## W2Sn2S7Se (Cm), neutral Sn-on-W antisite, 36-atom cell
DFT (PBEsol) results
mean density of states in a window of roughly ±0.4 eV centred on E_F: 0.281 states/eV per atom

## Au₂InSb (No. 59), In-site Pb, 12.5% Pb doping
r2SCAN+rVV10 results
mean density of states in a window of roughly ±0.4 eV centred on E_F: 0.364 states/eV per atom

## Sn2GeS2Se4 (P3m1), Ga substituting for Sn (next to 3 S and 3 Se), 1 in 8
r2SCAN+D3(BJ) results
a-axis lattice constant: 3.663 angstrom
cell parameter along the c axis: 18.46 angstrom
mean distance between the dopant and its 6 nearest neighbours: 2.558 angstrom
change in cell volume per atom: -1.320 %

## Sc5ZrSb6 (C2/m), neutral Sc vacancy (site 3 of 3), 48-atom cell, from the pure elements
r2SCAN meta-GGA results
formation energy E_f: 3.0 eV

## NaCsPH (No. 156), (112̄0)-oriented surface, thickness t = 5.1 Å
HISS results
VBM depth below vacuum: 2.4 eV

## PtRu₆ (No. 12), neutral vacant Pt site, calculated in a cell of 35 atoms
r2SCAN meta-GGA results
mean outward displacement of first-shell atoms from the defect site: -0.051 angstrom
maximum change in position of a host atom: 0.079 angstrom

## L21 InCu₂Ce, (110)-oriented surface, thickness t = 4.7 Å
LDA+SOC results
remark: doubtful: it includes the strain energy of another functional's geometry
surface formation energy: 1.4 J m-2

## Y₅SbBi₄ (No. 71)
SG4 results
remark: doubtful: it includes the strain energy of another functional's geometry
ΔH_f: -1.0 eV/atom

## AlRh₄Ca₂Si₃ (No. 21), Si-site Sb (4-fold site), 1 out of 9
MS-PBEl results
remark: doubtful: it includes the strain energy of another functional's geometry
energy of substitution: 0.2 eV

## VMgO₃ (No. 63), (010)-oriented surface, thickness t = 15.2 Å
HSE12s results
E_vac − E_CBM: 3.1 eV

## HfSiC₂ (No. 26), (010)-oriented surface, thickness t = 6.2 Å
PET-OMat-S (machine-learned potential) results
surface formation energy: 1.8 J m-2

## beta-TaLi₃O₄ (No. 15), Li-site Pt (site 3 of 3), 1 out of 12
HSE06 hybrid DFT results
a-axis lattice constant: 8.259 angstrom
unit-cell edge length b: 8.457 angstrom
cell parameter along the c axis: 9.906 angstrom
mean distance between the dopant and its 6 nearest neighbours: 2.373 angstrom
change in cell volume per atom: 5.752 %

## Tl₂Rb₃CsCl₁₀ (No. 25)
r2SCAN meta-GGA results
average volume per atom: 35 Å3/atom

## MoNb₂Zr (No. 123), (110)-oriented surface, thickness t = 6.8 Å
r2SCAN+SOC results
work function Φ: 4.4 eV

## In₄Au₄TeSe₇ (No. 6)
HSE06 hybrid DFT results
mean separation ⟨d⟩ between tellurium and its 3 closest neighbors: 2.738 angstrom
mean separation ⟨d⟩ between selenium and its 3 closest neighbors: 2.578 angstrom

## FeSr₂BaO₅ (No. 71), (010)-oriented surface, thickness t = 5.8 Å
DFT (PBEsol) results
VBM depth below vacuum: 4.9 eV

## Ir₂S₃ (No. 60), (010)-oriented surface, thickness t = 12.0 Å
mBEEF results
remark: doubtful: it includes the strain energy of another functional's geometry
surface formation energy: 1.3 J m-2

## UNi4Zn (F-43m), Mg substituting for Zn, 1 in 4
r2SCAN+SOC results
remark: doubtful: it includes the strain energy of another functional's geometry
energy of substitution: 0.2 eV

## L12 AgCu3 (Pm-3m), (111) surface, 4.3 Å film
HSE06 hybrid DFT results
mean density of states in a window of roughly ±0.2 eV centred on E_F: 0.284 states/eV per atom

## CaBe2Ge2-type Co₂ThP₂, (100)-oriented surface, thickness t = 6.0 Å
HSE06 hybrid DFT results
net magnetic moment μ: 0.4 μ_B/atom

## Al5GaSe6 (Cm)
rVV10 results
remark: doubtful: it relaxed to a cell whose proportions differ from the given one's by over 8%
harmonic mean of the directional hole effective masses: 0.315 m_0
polycrystalline shear modulus in the Voigt-Reuss-Hill approximation: 16.79 GPa
isotropic Young's modulus in the Voigt–Reuss–Hill (VRH) scheme: 42.69 GPa
highest Γ-point phonon frequency of the simulation cell: 437.3 cm-1
mixing energy relative to GaSe and AlSe in the R3̄m structure: -5.184 meV per atom
Voigt-Reuss-Hill Poisson ratio ν_VRH: 0.272

## AsP₅ (No. 8), two-dimensional (2D) nanosheet, 1-layer-thick film
sX-LDA results
theoretical minimum direct band gap: 1.257 eV

## Al₂Ti (No. 141), (001)-oriented surface, thickness t = 18.1 Å
MACE-MPA-0 (machine-learned potential) results
surface formation energy: 1.7 J m-2

## PtSrSbAs (No. 38)
PET-OMat-S (machine-learned potential) results
average volume per atom: 25 Å3/atom

## FeMg₂BaH₈ (No. 164), Mg-site Ga, 1 out of 6
r2SCAN meta-GGA results
remark: doubtful
net spin magnetization integrated over the cell: 0.157 μB
highest spin moment of any atom: 0.029 μB

## MgCo2B2 (I4/mmm), (100) surface, 3.4 Å film
r2SCAN meta-GGA results
work function Φ: 4.1 eV

## Ba₃SiO₅ (No. 140), Ba-site Lu (8-fold site), 1 out of 12
BEEF-vdW results
net spin magnetization integrated over the cell: 1.002 μB
highest spin moment of any atom: 0.260 μB

## RbCl₂F (No. 8), (010)-oriented surface, thickness t = 4.6 Å
DFT-LDA results
VBM depth below vacuum: 6.6 eV

## ZrAu₃NaTe₄ (No. 215), neutral vacant Na site, supercell size: 36 atoms, reference: pure elements
PET-OMat-S+D3(BJ) (machine-learned potential) results
formation energy E_f: 1.2 eV

## Ga₅AgCa₆ (No. 65)
BEEF-vdW results
mean density of states in a window of roughly ±0.4 eV centred on E_F: 0.505 states/eV per atom

## Mg4YPt2 (P42/mnm), Ag substituting for Mg, 1 in 32
DFT (PBEsol) results
energy of substitution: 0.2 eV

## PdNbTi₂ (No. 123), (110)-oriented surface, thickness t = 11.2 Å
DFT (PBEsol) results
work function Φ: 4.3 eV